At the PET-OMat-S (machine-learned potential) level, the hexagonal LaNiGe(112̄0) surface in P6₃/mmc, hexagonal (thickness t = 4.1 Å) shows a surface energy of 1.15 J/m2.

At the TM level, the α-cristobalite germanium dioxide(100) surface in P4₁2₁2, tetragonal (thickness t = 12.5 Å) (remark: doubtful: it includes the strain energy of another functional's geometry) shows a surface energy of 0.45 J/m2.